According to LDA, the (001) surface of bcc Fe [Im-3m] (5.7 Å film) (remark: doubtful: it includes the strain energy of another functional's geometry) has a surface energy per unit area of 3.6 J m⁻². As measured, Fe (Im-3m) has a mean surface energy of 1.95 J/m² (in ultra high vacuum or helium).
According to SevenNet-l3i5 (machine-learned potential), the (110) surface plane of Ti-Ru-Cu compound TiRu2Cu [P4/mmm, #123] (t_film = 6.5 Å) has a surface energy per unit area of 2.3 J m⁻².
At the PBE level, the (110) surface plane of zinc-blende MgTe (t_film = 6.9 Å) shows a surface energy per unit area of 0.3 J m⁻².
At the PBEsol level, the (100) surface plane of niobium boride (Nb3B2) [P4/mbm, #127] (t_film = 9.2 Å) shows a surface energy per unit area of 3.5 J m⁻².
According to PBEsol, the (100) surface plane of chromium aluminum arsenide (Cr2AlAs) [P2_1, #4] (t_film = 14.0 Å) has a surface energy per unit area of 1.7 J m⁻².
At the PET-OMat-S (machine-learned potential) level, the (100) surface of TaNbCN [Pmm2] (7.8 Å film) shows a surface energy per unit area of 2.4 J m⁻².
At the LDA (VWN) level, the (111) surface plane of L12 Ag3Au [Pm-3m, #221] (t_film = 9.4 Å) (remark: doubtful: it includes the strain energy of another functional's geometry) shows a surface energy per unit area of 1.2 J m⁻².
At the LDA level, the (11-20) surface plane of Ge5Si2C [P3m1, #156] (t_film = 9.4 Å) shows a surface energy per unit area of 0.9 J m⁻².
According to PET-OMat-S (machine-learned potential), the (11-20) surface plane of potassium magnesium arsenide (KMgAs) [P6_3mc, #186] (t_film = 4.5 Å) has a surface energy per unit area of 0.4 J m⁻².
At the r2SCAN level, the (111) surface plane of Na-Pb compound NaPb3 [Pm-3m, #221] (t_film = 11.2 Å) shows a surface energy per unit area of 0.3 J m⁻².
At the PBEsol level, the (10-10) surface plane of calcium mercury antimonide (CaHgSb) [P-62m, #189] (t_film = 6.9 Å) shows a surface energy per unit area of 0.5 J m⁻².
According to rVV10, the (110) surface of TaVC2 [P4/mmm] (10.9 Å film) (remark: doubtful: it includes the strain energy of another functional's geometry) has a surface energy per unit area of 1.6 J m⁻².
According to PET-OMAD-S (machine-learned potential), the (110) surface plane of hafnium titanium nitride (HfTi2N3) [I4/mmm, #139] (t_film = 8.7 Å) has a surface energy per unit area of 1.3 J m⁻².
According to r2SCAN, the (11-20) surface plane of indium gallium aluminum antimonide (InGa2Al2Sb5) [R3m, #160] (t_film = 4.4 Å) has a surface energy per unit area of 0.4 J m⁻².
According to PBE, the (100) surface plane of yttrium scandium nitride (YSc4N5) [C2/m, #12] (t_film = 9.4 Å) has a surface energy per unit area of 2.8 J m⁻².
At the PBE level, the (110) surface plane of zinc-blende BP [F-43m, #216] (t_film = 6.4 Å) shows a surface energy per unit area of 1.9 J m⁻².
At the PBEsol level, the (100) surface plane of platinum palladium germanide (PtPdGe2) [Pmn2_1, #31] (t_film = 3.7 Å) shows a surface energy per unit area of 1.0 J m⁻².
At the PBEsol+D3(BJ) level, the (110) surface plane of chalcopyrite SnBeAs2 [I-42d, #122] (t_film = 15.8 Å) (remark: doubtful: it includes the strain energy of another functional's geometry) shows a surface energy per unit area of 1.1 J m⁻².
According to EAM (force field), the (10-11) surface plane of Fe-Pt-Ni compound FePt2Ni2 [R-3m, #166] (t_film = 6.9 Å) has a surface energy per unit area of 2.2 J m⁻².
According to MS2, the (010) surface plane of alpha-Ga (t_film = 15.5 Å) (remark: doubtful: it includes the strain energy of another functional's geometry) has a surface energy per unit area of 1.1 J m⁻². In experiments on Ga (Cmce), the mean surface energy is 0.77 J/m² (293 K).
At the PET-MAD-S 1.6+D3(BJ) (machine-learned potential) level, the (100) surface plane of indium gallium arsenide (In2GaAs3) [Imm2, #44] (t_film = 8.4 Å) shows a surface energy per unit area of 0.7 J m⁻².
At the PET-OMat-S (machine-learned potential) level, the (11-20) surface of Ni2AsBi [P-6m2] (3.8 Å film) shows a surface energy per unit area of 0.4 J m⁻².
At the PET-OMAD-S+D3(BJ) (machine-learned potential) level, the (11-20) surface plane of gallium indium oxide (GaInO3) [R3c, #161] (t_film = 5.3 Å) shows a surface energy per unit area of 1.6 J m⁻².
According to r2SCAN, the (100) surface of TiWO5 [Pmn21] (5.7 Å film) (remark: doubtful: it includes the strain energy of another functional's geometry) has a surface energy per unit area of 0.7 J m⁻².
At the PBE level, the (11-20) surface plane of rubidium thallium tin fluoride (RbTlSnF6) [P3m1, #156] (t_film = 12.4 Å) shows a surface energy per unit area of 0.2 J m⁻².
According to PBEsol, the (100) surface of In2NAs [Pmn21] (5.8 Å film) (remark: doubtful: it includes the strain energy of another functional's geometry) has a surface energy per unit area of 0.7 J m⁻².
At the MACE-MPA-0 (machine-learned potential) level, the (110) surface plane of Nb [Im-3m, #229] (t_film = 13.9 Å) shows a surface energy per unit area of 2.1 J m⁻². Experimentally, Nb (Im-3m) has a mean surface energy of 2.1 J/m² (high temperature, printed temperature unit doubtful).
According to MACE-MPA-0 (machine-learned potential), the (11-20) surface plane of tungsten phosphide (WP) [P-6m2, #187] (t_film = 8.0 Å) has a surface energy per unit area of 2.2 J m⁻².
At the MACE-MPA-0 (machine-learned potential) level, the (001) surface plane of KSbS2 [C2/c, #15] (t_film = 11.9 Å) shows a surface energy per unit area of 0.1 J m⁻².
At the PBE level, the (10-10) surface plane of copper nickel telluride (CuNiTe2) [P-3m1, #164] (t_film = 7.2 Å) shows a surface energy per unit area of 0.4 J m⁻².
At the SevenNet-l3i5 (machine-learned potential) level, the (111) surface plane of L12 FeNi3 (t_film = 8.1 Å) shows a surface energy per unit area of 1.9 J m⁻².
At the PBEsol+D3 level, the (100) surface of orthorhombic MgSiN2 [Pna21] (10.6 Å film) (remark: doubtful: it includes the strain energy of another functional's geometry) shows a surface energy per unit area of 2.5 J m⁻².